DFT results

HfTi2Se6 [C2/m] was studied in WC, where its DOS within ~0.2 eV of EF equals 0.143 states/eV per atom.
RaIrPdSe₆ [P6̄m2] was studied in GGA-PBEsol, where its DOS within ~0.2 eV of EF equals 0.564 states/eV per atom.